- oxygen-transfer redox reaction WO₃(g) + CO(g) → WO₂(g) + CO₂(g): PW6B95-D3(BJ)//ωB97X-D3(BJ) (remark: the same calculation in ωB97M-V missed its lab check on transition metals' reaction enthalpies; spin-contaminated) ΔH_rxn at 298 K 36.6 kJ mol⁻¹
- protonolysis reaction ScCl₃ + (CH₃)₂NNH₂ → Sc(CH₃N(CH₃)NH)Cl₂ + HCl in the gas phase: PBE0-D3(BJ)//ωB97X-D3(BJ) (remark: the same calculation in ωB97M-V missed its lab check on transition metals' reaction enthalpies) ΔH_rxn at 298 K 13.9 kJ mol⁻¹
- gas-phase reaction SiH2(NMe2)2 + HF → SiH2F(NMe2) + HNMe2: ωB97M(2)//PBE0-D3(BJ) (remark: not checked against measurements) enthalpy of reaction at 298 K -84.4 kJ mol⁻¹
- the gas-phase abstraction Ru(EtCp)(dmpd) + H → Ru(CH3C(CH2)CHC(CH2)CH2)(EtCp) + H2, dmpd: 2,4-dimethylpentadienyl: PW6B95-D3(BJ)//ωB97X-D3(BJ) (remark: the same calculation in ωB97M-V missed its lab check on transition metals' reaction enthalpies) ΔH_rxn at 298 K -32.1 kJ mol⁻¹
- gas-phase reaction Hf(MeCp)2(CH3)2 + cyclo[NHSiH2NHSiH2] → Hf(cyclo[NSiH2NHSiH2])(MeCp)(CH3)2 + MeCpH, second reactant: a molecular model of a silazane ring of two Si; surface modeled: silicon nitride; MeCpH: 1-methylcyclopentadiene: ωB97M-V//ωB97X-D3(BJ) (remark: not checked against measurements; a structure keeps a stray imaginary mode) ΔH_rxn at 298 K 61.1 kJ mol⁻¹, molar Gibbs energy change on reaction at 100 °C and a pressure of 1 bar 42.4 kJ mol⁻¹, molar Gibbs energy change on reaction at 200 °C and a pressure of 1 bar 38.5 kJ mol⁻¹, molar Gibbs energy change on reaction at 300 °C and a pressure of 1 bar 34.9 kJ mol⁻¹, molar Gibbs energy change on reaction at 400 °C and a pressure of 1 bar 31.5 kJ mol⁻¹
- gas-phase reaction Se(nPr)2 → SeH(nPr) + propene: CCSD(T)//PBE0-D3(BJ) (remark: not checked against measurements) enthalpy of reaction at 298 K 81.9 kJ mol⁻¹
- gas-phase reaction CH3C(CH3)NC(CH3)O → CH3C(CH3)NH + CH2CO: r²SCAN+rVV10//PBE0-D3(BJ) (remark: not checked against measurements) enthalpy of reaction at 298 K 126.3 kJ mol⁻¹
- oxidative addition reaction Co(CH₂CHCH₂)(CO)₂ + H₂O → CoH(CH₂CHCH₂)(OH)(CO)₂ in the gas phase: ωB97M-V//ωB97X-D3(BJ) (remark: this method missed its lab check on transition metals' reaction enthalpies; a species has a lower, rearranged form) ΔH_rxn at 298 K 84.5 kJ mol⁻¹, molar Gibbs energy change on reaction at 100 °C and a pressure of 1 bar 142.3 kJ mol⁻¹, molar Gibbs energy change on reaction at 200 °C and a pressure of 1 bar 157.4 kJ mol⁻¹, molar Gibbs energy change on reaction at 300 °C and a pressure of 1 bar 172.4 kJ mol⁻¹, molar Gibbs energy change on reaction at 400 °C and a pressure of 1 bar 187.0 kJ mol⁻¹